crystal & case & method & remark & q$_{IAO}$(Si) in the ground state [e] \\
\hline
Hf$_{0.5}$Zr$_{0.5}$O$_{2}$/SiO$_{2}$ bilayer on (001) silicon & Si atom (bonded to 3 O at 1.62 to 1.67 Å and 1 Si at 2.42 Å; 1.3 Å from the defect's centre; 1.1 Å into the amorphous SiO2 from the SiO2/Hf0.5Zr0.5O2 interface nearest the channel's lower face) at an O vacancy (charge 0; 2.3 Å into the amorphous SiO2 from the SiO2/Hf0.5Zr0.5O2 interface nearest the channel's lower face) in a stack & HSE06 & one small model of the interface; includes a wider rearrangement of the stack & 1.36 \\
Si(001)–Si$_{4}$O$_{5}$N$_{2}$ interface & Si atom (bonded to 1 H at 1.61 Å and 3 Si at 2.34 to 2.38 Å; bonded to the added H; 4.6 Å into the Si from the interface) at interstitial H (charge +1; 5.4 Å into the Si from the interface) in a stack & HSE06 & one small model of the interface & 0.21 \\
SiO2 on Si(110) & Si atom (bonded to 1 H at 1.62 Å, 1 O at 1.62 Å and 2 Si at 2.32 to 2.33 Å; bonded to the added H; 1.1 Å into the Si from the interface) at interstitial H (charge +1; 0.6 Å into the Si from the interface) in a stack & HSE06 & one small model of the interface & 0.74 \\
layer of SiO$_{2}$ on top of Si$_{3}$N$_{4}$ & Si atom (bonded to 1 O at 1.79 Å and 4 N at 1.79 to 2.00 Å; bonded to the added O; 3.2 Å into the amorphous Si3N4 from the interface) at interstitial O (charge -2; 2.6 Å into the amorphous Si3N4 from the interface) in a stack & HSE06 & one small model of the interface & 1.49 \\
SiO$_{2}$ (nitrided) on SiC (4H polytype, polar planes) & Si atom (bonded to 3 C at 1.87 to 1.90 Å; 3.2 Å from the defect's centre; 0.8 Å into the 4H-SiC from the interface at the Si face (0001) of 4H-SiC) at an O vacancy with added H (charge 0; spin moment 1 μB; 1.6 Å into the amorphous SiO2 from the interface at the Si face (0001) of 4H-SiC) in a stack & HSE06 & one small model of the interface; a lower structure may be missing & 0.75 \\
Si(001)–Si$_{3}$N$_{4}$ interface & Si atom (bonded to 4 N at 1.69 to 1.79 Å; 2.8 Å from the defect's centre; 3.1 Å into the amorphous Si3N4 from the interface) at interstitial H (charge +1; 4.2 Å into the amorphous Si3N4 from the interface) in a stack & HSE06 & one small model of the interface & 1.47 \\
nitrided SiO$_{2}$ on Si$_{0.75}$Ge$_{0.25}$(110) pseudomorphically strained to Si & Si atom (bonded to 1 N at 1.69 Å and 2 Si at 2.31 Å; 1.7 Å from the defect's centre; 1.2 Å into the Si0.75Ge0.25 from the interface) at an N dangling bond (backed by two Si) (charge +1; 0.2 Å into the Si0.75Ge0.25 from the interface) in a stack & HSE06 & one small model of the interface; the defect has rebonded away from its first site & 0.63 \\
epi-Si$_{0.5}$Ge$_{0.5}$ on (001) Si with no strain relaxation & Si atom (bonded to 2 Si at 2.38 Å and 1 Ge at 2.56 Å; 2.0 Å from the defect's centre; 0.7 Å into the Si from the interface) at a Si vacancy (charge -1; spin moment 1 μB; 0.7 Å into the Si0.5Ge0.5 from the interface) in a stack & HSE06 & one small model of the interface & 0.05 \\
Si(001)–HfO$_{2}$ interface & Si atom (bonded to 3 Si at 2.35 to 2.43 Å and 1 Hf at 3.15 Å; 0.0 Å from the defect's centre; 0.3 Å into the Si from the interface) at a Si dangling bond (backed by three Si) (charge -1; 0.3 Å into the Si from the interface) in a stack & HSE06 & one small model of the interface & -0.39 \\